compound, functional, remark, result
BeSiN2 (010)/trigonal GeO2 (10-11) junction, r²SCAN+rVV10, -, work per unit area to separate the interface into two free surfaces 2.28 J/m2; minimum distance across the interface d_min 1.61 Å; interface dipole -0.758 eV
InOBr on TiNBr, r²SCAN+rVV10 with HSE06 band edges, -, conduction band discontinuity ΔE_c (positive if higher in InOBr) 1.03 eV
P-6m2 WN(0001) on R-3c CaCO3(0001), r²SCAN+rVV10 with HSE06 band edges, this method failed a lab check: a barrier's change between two metals on one substrate, barrier height Φ_Bn 3.18 eV; barrier height Φ_Bp 3.95 eV
BaWO4 (101)/SnO2 (101) junction, r²SCAN+rVV10 with HSE06 band edges, -, valence band discontinuity ΔE_v (positive if higher in BaWO4) -0.329 eV; conduction band discontinuity ΔE_c (positive if higher in BaWO4) 3.03 eV
AuSn4 (010)/Bi2OS2 (001) junction, r²SCAN+rVV10, -, minimum distance across the interface d_min 2.53 Å; interface dipole 0.0610 eV
AuNi on amorphous HfO2, r2SCAN meta-GGA, a learned potential made the glass; this method failed a lab check: effective work function on HfO₂, WF_eff 4.61 eV
In0.25Al0.75N/Al0.3125Ga0.6875N heterojunction (substrate: GaN(0001)), HSE06 + spin-orbit coupling, -, calculated energy gap of Al0.3125Ga0.6875N 3.80 eV
Ti3InN (100)/BaMoO3 (100) junction, r²SCAN+rVV10, -, work per unit area to separate the interface into two free surfaces 5.36 J/m2; minimum distance across the interface d_min 1.96 Å; ΔΦ (Ti3InN relative to BaMoO3) 0.363 eV